DFT results

Al3BNAs2P [Cm]; HSE06 (remark: doubtful: it includes the strain energy of another functional's geometry); ΔE_mix vs. Cm Al₃BNP₃ and Cm Al₃BNAs₃ -18.99 meV atom⁻¹
Al6B2N2As5P [P1]; r2SCAN; ΔE_mix vs. Cm Al₃BNP₃ and Cm Al₃BNAs₃ -8.078 meV atom⁻¹